Calculated properties

| Crystal | Space group | System | Theory | Remark | Result |
|---|---|---|---|---|---|
| L21 Fe2MnGa | - | - | r2SCAN meta-GGA | not the ground state | average DOS within approximately ±0.2 eV of the Fermi level 0.819 states/eV per atom; average Fermi velocity 2.896 10⁵ m/s; DOS spin polarization near EF -40.79 %; largest local magnetic moment (spin contribution) 2.761 Bohr magnetons |
| Sn4Se3S3 | No. 10 | - | vdW-DF-cx | - | ΔEf -0.48 eV per atom |
| Rb2Li2CaZnSe4 | No. 21 | shear strain of +2.25% between the [010] and [001] directions | PBEsol+D3(BJ) | - | E(ε) − E(0) 0.435 meV per atom; tangential stress 0.251 GPa |
| yttrium monocarbide | No. 166 | - | HSE06 hybrid DFT | - | average DOS within approximately ±0.2 eV of the Fermi level 0.288 states/eV per atom; average Fermi velocity 3.801 10⁵ m/s |
| Hf3CN2 | I4/mmm | - | DFT (PBEsol) | - | average DOS within approximately ±0.2 eV of the Fermi level 0.231 states/eV per atom; Hill shear modulus 189.3 GPa; VRH-averaged elastic modulus E 460.9 GPa; C11 521.7 GPa; C12 192.8 GPa; C13 114.3 GPa |
| yttrium diboride | No. 139 | - | DFT (PBEsol) | - | average DOS within approximately ±0.2 eV of the Fermi level 0.565 states/eV per atom; average Fermi velocity 5.352 10⁵ m/s |
| Ta2MoWC3 | No. 160 | - | r2SCAN meta-GGA | - | average DOS within approximately ±0.2 eV of the Fermi level 0.457 states/eV per atom |
| RbTl2NbSe4 | No. 121 | under an applied pressure of 1 GPa | DFT (PBEsol) | - | softest optical mode frequency at q = 0 (negative if unstable) 23.00 cm⁻¹ |
| HgSnCl6 | No. 148 | - | DFT-LDA | - | softest optical mode frequency at q = 0 (negative if unstable) 46.31 cm⁻¹ |
| ZrV2S4Se2 | No. 164 | biaxially strained by -1.5% in the (0001) plane | rVV10 | - | volume per atom 20.4 A^3/atom |
| LaYO2 | No. 166 | under an applied pressure of 3 GPa | DFT (PBEsol) | - | calculated Eg 0.00 eV |
| PbSi3Ge4 | No. 156 | - | r2SCAN+SOC | - | ΔEf 0.16 eV per atom |
| Ga3AlSb3As | No. 8 | - | r2SCAN meta-GGA | - | avg. NN distance at the Sb site (4 neighbors) 2.647 Å |
| Ni2S | No. 63 | - | HSE06 hybrid DFT | - | calculated Eg 0.00 eV |
| Mg3CdTe2S2 | No. 35 | - | rSCAN | - | energy relative to the composition-weighted average of Mg3CdTe4 and Mg3CdS4 in their P-43m forms 48.52 meV per atom |
| Sc3InAlN5 | No. 107 | - | HSE06 hybrid DFT | - | softest optical mode frequency at q = 0 (negative if unstable) -126.5 cm⁻¹ |